DFT results

Task: estimate the r2SCAN-L result for ordered CsMgZn3As2.5P0.5 (Fmm2) (remark: doubtful: it includes the strain energy of another functional's geometry).
Answer: formation energy referenced to the Pmm2 phases of CsMgZn3As3 and CsMgZn3P3 -1.152 meV/atom